DFT results

With r2SCAN+rVV10, we obtain for ZnMe2 adsorbed on bare Ru(0001) (adsorbed as the whole molecule, 0.99 per square nanometre) (remark: at best metastable, as a reacted form is lower in r2SCAN+rVV10) an E_def,surf of 0.13 eV, an E(adsorbate in adsorbed geometry) − E(relaxed free adsorbate) of 0.46 eV, an interaction term of the adsorption energy, with adsorbate and surface in their deformed geometries of -2.07 eV and a non-local dispersion part of the adsorption energy of -0.49 eV.
With transition-state theory on r2SCAN+rVV10 (no better than guessing on published processes), we obtain for the initial uptake of trimethylaluminium with no inhibitor on bare Cu(111) versus amorphous HfO2 with 6.7 OH per nm² (precursor at 10 Pa) (remark: this method missed its lab check on sticking probabilities; first steps on ideal surfaces, not a film's selectivity; one patch of a glass that a learned potential made; the limits are for a further step that takes 1 s or no time; this approach missed its lab check on selectivity; uptake on Cu(111) may be too high) a log10 uptake-rate ratio, Cu(111) over HfO₂, at 150 °C (lower bound) of -2.6, a log10 uptake-rate ratio, Cu(111) over HfO₂, at 250 °C (lower bound) of -3.0, a log10 uptake-rate ratio, Cu(111) over HfO₂, at 350 °C (lower bound) of -3.2, an upper bound of log_10(r_Cu(111)/r_HfO₂), r = uptake rate, at 150 °C of 0.0, an upper bound of log_10(r_Cu(111)/r_HfO₂), r = uptake rate, at 250 °C of 0.0 and an upper bound of log_10(r_Cu(111)/r_HfO₂), r = uptake rate, at 350 °C of 0.0.
With TASK on r2SCAN geometries, we obtain for c-Si (Fd-3m) at a substitutional Sb doping level of 7.7×10²⁰ cm⁻³ (atomic fraction 1.56%) (regularly spaced neutral dopants, constrained to the pristine r2SCAN cell, no SO coupling) (remark: not checked against measurements) a Fermi level relative to the conduction band minimum of the undoped host at the same electron concentration with a jellium background of 0.248 eV.
With LAK on r2SCAN geometries, we obtain for an O atom (bonded to 1 In, 1 Ga and 1 Zn; to 1 In, 1 Ga and 2 Zn without the defect; 2.38 Å from the defect) at an O vacancy (charge +2; the missing O was bonded to 2 In and 2 Zn; nearest metals Zn at 2.2 Å, In at 2.3 Å, In at 2.4 Å, Zn at 2.5 Å and Zn at 3.4 Å) in glassy InGaZnO₄ (remark: such values missed their lab check; a learned potential made the glass) a C_Q(¹⁷O) of 4.95 MHz.
Calculations on an interstitial fluorine atom in sapphire (aluminum(III) oxide) (charge state -1, free-carrier scattering neglected, directionally averaged) with HSE06 (partly with r2SCAN force constants) + T-matrix and Boltzmann transport (remark: the same calculation in r2SCAN missed its lab check on dopants that give free carriers; the defect's scattering is probably a little low) yield a 300 K lattice thermal conductivity at a defect density of 1E17 cm-3 of 37.3 W/(m K), a kL (300 K, defect conc. 1e18 cm⁻³) of 37.2 W/(m K), a κph (T = 300 K, n_def = 1 × 10¹⁹ cm⁻³) of 36.5 W/(m K), a κ_latt(300 K) at a defect concentration of 1×10²⁰ cm⁻³ of 31.3 W/(m K) and a 300 K lattice thermal conductivity at a defect density of 1E21 cm-3 of 18.8 W/(m K).
With r2SCAN, we obtain for an O atom (bonded to 1 In and 2 Ga; 2.66 Å from the defect) at interstitial H (charge -1; as H on metal; nearest metals Ga at 1.5 Å, In at 1.9 Å, In at 3.1 Å, Ga at 3.2 Å and Ga at 3.2 Å) in amorphous InGaO_x (In/Ga = 1/1) (remark: not checked against measurements; a learned potential made the glass; usually not the lowest form at this charge; without the cell's charged background, about 0.2 eV higher per unit of positive charge; with the core hole its sign may differ) an initial-state oxygen 1s core-electron binding energy minus its mean value in the film without defects of 0.05 eV and an O 1s BE shift (initial state only, same atom, defective minus pristine) of -0.21 eV.
With LAK + Landauer transport, we obtain for the bcc-Mo Σ17(530)[001] STGB (solute: Ru) (substitutional at Mo site, 1.15 solute atoms/nm²) (remark: the same calculation in r2SCAN missed its lab check on pure metals' clean boundaries; may not be converged) an excess specific resistance relative to the clean boundary of -0.066 fΩ m², a Sharvin-corrected specific resistance of 0.871 fΩ m², a mean probability of electron backscattering at the interface of 50.1 % and a G/A (Landauer) of 0.5756 ×10¹⁵ S/m².
With LDA, we obtain for rutile TiO₂ with 2 Ti replaced by Al and 1 oxygen vacancy in a supercell of 16 formula units (lowest arrangement found, (100) film at -1% biaxial strain, space group Cm, the ideal rutile cell's axes) (remark: the same calculation in PBEsol on the r2SCAN+rVV10 structure missed its lab check; the rutile cell can't hold a distortion that may lower it) an ε∞ along a of 6.30, an electronic dielectric constant ε∞ along b of 6.17 and an optical permittivity ε∞ along c of 7.68.
Calculations on an O atom (bonded to 1 In and 2 Ga at 1.83 to 2.16 Å) in amorphous indium gallium zinc oxide with an atomic ratio of In:Ga:Zn = 1:2:1 (quenched sample no. 3, free of defects) with LAK on r2SCAN geometries (remark: such values missed their lab check; a learned potential made the glass) yield a C_Q(¹⁷O) of 5.01 MHz.
With HSE06 on r2SCAN geometries, we obtain for an O atom (bonded to 3 Ga at 1.80 to 1.94 Å) in amorphous In-Ga-Zn oxide (In:Ga:Zn = 2:3:1) (defect-free, quenched sample 2) (remark: such values missed their lab check; a learned potential made the glass) a C_Q(¹⁷O) of 5.35 MHz.
Calculations on the reaction Si2H6(g) + H* → SiH3* + SiH4(g) (exchange with a surface group; the molecule's Si atom gives one of its own H atoms to the leaving group, and takes the surface's) at a surface Ge atom next to Si on H-covered Si(001)-2×1 (2.36 nm² cell) with rev-vdW-DF2//r2SCAN+rVV10 (remark: not checked against measurements) yield an adsorption energy of the reactant before it reacts (negative values mean binding) of -0.35 eV, a reaction energy after desorption of the gaseous product, relative to the separated reactants of -0.44 eV, an energy of reaction from isolated reactants to adsorbed products, before any product desorbs of -0.60 eV and a product desorption energy of 0.15 eV.
With r2SCAN molecular dynamics, we obtain for one impact of a neutral 25 eV He atom on adsorbate-free W(100) (incidence ⊥ surface, top-layer W 1.27 Å off the incident axis, another W 1.01 Å off it at depth 1.5 Å, slab T = 0 K, depth from the top host atom (+ below, − above)) (remark: one trajectory, not a mean) a slab KE at t = 0.4 fs of 0.00 eV, a slab KE at t = 2.2 fs of 0.00 eV, a slab KE at t = 4.1 fs of 0.00 eV, a slab KE at t = 6 fs of 0.00 eV, a slab KE at t = 8 fs of 0.00 eV and a slab KE at t = 10.1 fs of 0.05 eV.
With r2SCAN+rVV10, we obtain for the reaction O-H* + Ru(EtCp)2 → O-Ru(EtCp)* + EtCpH (Ru(EtCp)2 = bis(ethylcyclopentadienyl)ruthenium) at a full inhibitor layer of acetylacetone (enol) (bound by Hacac + OH* → C5H7O2* + H2O; 2.8 per nm²) on Co native oxide surface model: wurtzite CoO(0001), 5.7 OH/nm², all bridging (cell footprint 1.40 nm²) (remark: an unconfirmed saddle; other bonds change too) a reacting H···C separation at the transition state of 1.46 angstrom, a reacting Ru···O separation at the transition state of 2.06 angstrom, a reacting O···H separation at the transition state of 1.25 angstrom, a transition-state Ru···C separation, minimum of 5 reacting pairs of 3.67 angstrom and a transition-state Ru···C separation, maximum of 5 reacting pairs of 5.15 angstrom.
Calculations on Zr-doped Pca21 HfO₂, 50% of cation sites, with (100)-layered dopants occupying adjacent cation planes in sequence (no applied stress, Hf₁₆Zr₁₆O₆₄ model cell, single-domain crystal, axis convention: 1 the longest axis, 3 parallel to P on the fluorite-referenced branch) with r2SCAN (remark: not checked against measurements) yield a d33 piezoelectric coefficient of -1.8 pm/V, a d31 piezoelectric coefficient of -3.6 pm/V, a d32 piezoelectric coefficient of -2.3 pm/V, a d15 piezoelectric coefficient of -3.3 pm/V, a d24 piezoelectric coefficient of 7.4 pm/V and a d33,f (clamped film, along c) of -3.51 pm/V.
Calculations on the β-Si₃N₄(0001) surface bearing 6.0 OH and 6.0 NH per nm², with adsorbed SF₆ (adsorbed as the whole molecule, 0.67 per square nanometre) with rev-vdW-DF2//r2SCAN+rVV10 (remark: not checked against measurements; the surface is metastable, as it has a lower form) yield an E_ads (negative for stable adsorption) of -0.19 eV.
With HSE06 (partly with r2SCAN force constants) + T-matrix and Boltzmann transport, we obtain for Se on C's site in C (Fd-3m) (charge +2, no free-carrier scattering, 1e20 defects/cm³) (remark: the same calculation in r2SCAN missed its lab check on dopants that give free carriers; from a small supercell, whose images affect the defect strongly) a mean defect scattering rate of 4 THz phonons of 1.9 ns⁻¹, a mean defect scattering rate of 6 THz phonons of 19 ns⁻¹, a mean defect scattering rate of 8 THz phonons of 280 ns⁻¹, a mean defect scattering rate of 12 THz phonons of 150 ns⁻¹, a mean defect scattering rate of 16 THz phonons of 84 ns⁻¹ and a mean defect scattering rate of 24 THz phonons of 90 ns⁻¹.